First-principles data

## tetragonal ScTaMnCo in P4mm, no. 99
PBEsol results
C13: 94.73 GPa
C33: 298.1 GPa
C44: 58.44 GPa
Voigt-Reuss-Hill Poisson ratio ν_VRH: 0.311
speed of sound (longitudinal, polycrystalline): 5.297 km/s
S-wave velocity of the polycrystalline material: 2.776 km/s

## matlockite-type BaFI in P4/nmm, no. 129, (100)-oriented surface, t_film = 9.2 Å
PBE results
surface energy γ: 0.4 J/m2

## YScInN3 in I4mm
PBEsol results
remark: without LO-TO splitting
maximum zone-center phonon frequency (no LO-TO splitting): 578 cm⁻¹

## Nb₂CP MAX phase, neutral P_C, 32 atoms per supercell, pure elements as reference
PET-MAD-S 1.6 (machine-learned potential) results
defect formation energy: 0.7 eV

## bcc V, (110)-oriented surface, t_film = 6.4 Å
PBEsol results
remark: doubtful: it includes the strain energy of another functional's geometry
surface energy γ: 2.7 J/m2
lab value: V (bcc, Im-3m): mean surface energy = 2.5 J/m²

## Cs3TlSn2Cl12 in P-4m2
LDA results
CBM effective mass: 0.53 m0

## 2H-GaP
PBE results
formation energy per atom: -0.4 eV atom⁻¹
lab value: GaP (sphalerite, F-43m): formation enthalpy = -24.9 kcal/mol (298 K, from cell with black phosphorus, emf)

## CsMnP in P4/nmm, (100) surface, 3.8 Å film
PBEsol results
work function Φ: 2.9 eV

## rhombohedral Mg₂CdZn₃O₆ in R3, no. 146
PBE results
formation energy per atom: -1.8 eV atom⁻¹

## cubic AgCo₃ in Pm3̄m, no. 221, (111)-oriented surface, t_film = 4.3 Å
PET-OMat-S (machine-learned potential) results
surface energy γ: 1.4 J/m2

## zinc-blende CdTe in F-43m
RPBE results
speed of sound (longitudinal, polycrystalline): 2.836 km/s
S-wave velocity of the polycrystalline material: 1.483 km/s
Debye temperature from elastic constants: 146.8 K
lab value: longitudinal speed of sound = 3.08 km/s, transverse speed of sound = 1.7 km/s (zincblende, 300 K), Debye temperature = 158 K (sphalerite, best fit to thermal property data)

## tetragonal HfNbCN in P4/mmm, no. 123, (110)-oriented surface, t_film = 9.0 Å
PBE results
average nearest-neighbour interatomic distance: 2.166 Å
slab thickness d between the centres of the outermost atoms: 6.952 Å
shortest interatomic distance: 2.043 Å